Simulation summary

an intermediate of the gas-phase ligand exchange NiCl2 + In(CH3)3 → Ni(CH3)Cl + In(CH3)2Cl, triplet, with both the old and the new bonds; ωB97X-D3(BJ); Ni-Cl distance (bond that the reaction breaks) 2.24 Å; Ni-Cl Mayer bond order (bond that the reaction breaks) 0.71; In-C distance (bond that the reaction breaks) 2.50 Å; In-C Mayer bond order (bond that the reaction breaks) 0.30; Ni-C distance (bond that the reaction forms) 2.03 Å; Ni-C Mayer bond order (bond that the reaction forms) 0.79